Within r2SCAN molecular dynamics, the recoil ejection of NH2 from the surface of rearranged form of α-cristobalite SiO2(101) with NH2 (kick along the outward normal to the group NH2 as a whole, which has 1 N-Si bond to the surface and whose N lies 0.89 Å below the highest atom, 1.63 nm² cell at 0 K) (remark: not checked against measurements) is found to have an estimated asymptotic outward kinetic energy of NH2 for an initial recoil energy of 6.516 eV of 0.30 eV and an estimated asymptotic outward kinetic energy of NH2 for an initial recoil energy of 7.565 eV of 1.51 eV.